First-principles data

r²SCAN+rVV10 run on M-phase (P21/c) HfO2 (-111) film with 6 layers of metal ions and vacuum on both sides, no surface passivation, Sm incorporated on Hf sites of the uppermost cation layer, 2 per 44 Å² cell along with 1 oxygen vacancy (remark: not checked against measurements) finished: solution energy (taking up bixbyite Sm2O3 and giving off monoclinic HfO2) = -0.512 eV per Sm, change in vacuum-level offset upon doping (face nearer the dopants minus far face) = -1.30 eV